DFT results

Within rev-vdW-DF2, Hg$_3$In$_2$S$_6$ in P3m1, trigonal (+1% uniaxial strain parallel to [11-20]) is found to have a cell parameter a of 4.114 Å, a cell parameter along the c axis of 18.93 Å, a D$_{calc}$ of 6.084 g/cm³, an average nearest-neighbor distance ⟨d$_{NN}$⟩ of 2.544 Å, a shortest S–neighbor distance in the first coordination shell of 2.487 Å and a longest S bond length in the first coordination shell of 2.748 Å.